* MnFeGa (space group P63/mmc, hexagonal): DFT-r2SCAN magnetic moment 2.00 Bohr magnetons per atom
* Ta3In (space group P4/mmm, tetragonal): r2SCAN+rVV10 magnetic moment 0.00 Bohr magnetons per atom
* L12 yttrium trialuminide: DFT-r2SCAN magnetic moment 0.00 Bohr magnetons per atom
* beta-Sr2SiO4 (space group P21/c): DFT-r2SCAN magnetic moment 0.00 Bohr magnetons per atom
* cubic zinc(II) selenide: DFT-r2SCAN magnetic moment 0.00 Bohr magnetons per atom
* AsTeSe2 (space group P1, triclinic): r2SCAN+D4 magnetic moment 0.00 Bohr magnetons per atom
* monoclinic NbTe2 (space group C2/m): r2SCAN+rVV10 magnetic moment 0.00 Bohr magnetons per atom
* CaBi2 (space group Cmcm): r2SCAN+rVV10 magnetic moment 0.00 Bohr magnetons per atom
* TiSi2O6 (space group C2/c, monoclinic): DFT-r2SCAN magnetic moment 0.00 Bohr magnetons per atom
* CoBe3 (space group I4/mmm, tetragonal): r2SCAN+rVV10 magnetic moment 0.25 Bohr magnetons per atom
* MgHgSe2 (space group I-42d, tetragonal): DFT-r2SCAN magnetic moment 0.00 Bohr magnetons per atom
* MgWRh2 (space group Fm-3m, cubic): DFT-r2SCAN magnetic moment 0.34 Bohr magnetons per atom
* Fe5Ni6Ge (space group P4/mmm, tetragonal): DFT-r2SCAN magnetic moment 1.49 Bohr magnetons per atom
* Ca2(O2)F2 (space group C2/m, monoclinic): r2SCAN+rVV10 magnetic moment 0.00 Bohr magnetons per atom
* Nb3AlC2 (space group P63/mmc, hexagonal): DFT-r2SCAN magnetic moment 0.00 Bohr magnetons per atom
* Hf2BN (space group Cmcm, orthorhombic): DFT-r2SCAN magnetic moment 0.00 Bohr magnetons per atom
* palladium diarsenide (space group Pa-3, cubic): DFT-r2SCAN magnetic moment 0.00 Bohr magnetons per atom
* Mg2Ir5GeB2 (space group P4/mbm, tetragonal): DFT-r2SCAN magnetic moment 0.00 Bohr magnetons per atom
* Nb3GaC (space group Pm-3m, cubic): DFT-r2SCAN magnetic moment 0.27 Bohr magnetons per atom
* Li2Pd5P3 (space group C2/c): DFT-r2SCAN magnetic moment 0.00 Bohr magnetons per atom
* HfPd2Al5 (space group I4/mmm, tetragonal): DFT-r2SCAN magnetic moment 0.00 Bohr magnetons per atom
* CrIrO4 (space group I41md, tetragonal): DFT-r2SCAN (remark: the magnetic order is undecided) magnetic moment 0.19 Bohr magnetons per atom
* CrB-type vanadium monoboride: r2SCAN+rVV10 magnetic moment 0.00 Bohr magnetons per atom
* Cu5Au (space group Cmmm, orthorhombic): DFT-r2SCAN magnetic moment 0.00 Bohr magnetons per atom
* TbAl2Ge2 (space group P-3m1, trigonal): DFT-r2SCAN (remark: 4f moments left out) magnetic moment 0.00 Bohr magnetons per atom
* Ba2CuO2Se (space group P4/mmm, tetragonal): DFT-r2SCAN magnetic moment 0.00 Bohr magnetons per atom
* B2 RhGa (space group Pm-3m): DFT-r2SCAN magnetic moment 0.00 Bohr magnetons per atom
* Na3Sn (space group I4/mmm, tetragonal): DFT-r2SCAN magnetic moment 0.00 Bohr magnetons per atom
* La10Si8O3 (space group P6/mmm): DFT-r2SCAN magnetic moment 0.00 Bohr magnetons per atom
* CdZn7Se8 (space group F-43m, cubic): DFT-r2SCAN magnetic moment 0.00 Bohr magnetons per atom
* ZrPtGa (space group P-62c, hexagonal): DFT-r2SCAN magnetic moment 0.00 Bohr magnetons per atom
* orthorhombic NiGe (space group Pnma): DFT-r2SCAN magnetic moment 0.00 Bohr magnetons per atom